Calculated properties

crystal & case & functional & remark & k$_{iz}$ (Maxwellian, T$_e$ = 2 eV) [m³/s] & k$_{iz}$ (Maxwellian, T$_e$ = 3 eV) [m³/s] & k$_{iz}$ (Maxwellian, T$_e$ = 5 eV) [m³/s] & k$_{iz}$ (Maxwellian, T$_e$ = 10 eV) [m³/s] \\
\hline
gaseous SnMe(OH)3 & name: trihydroxo(methyl)tin & binary-encounter-Bethe (BEB) theory on Hartree-Fock orbitals with an ωB97M-V threshold & not checked against measurements & 1.1e-16 & 1.2e-15 & 1e-14 & 6.3e-14 \\
gaseous FeI & name: iron monoiodide & binary-encounter-Bethe (BEB) theory on Hartree-Fock orbitals with an ωB97M-V threshold & not checked against measurements; Hartree-Fock's electronic state may differ from DFT's; a ground state's spin is unsure & 9.2e-16 & 5.3e-15 & 2.5e-14 & 9.5e-14 \\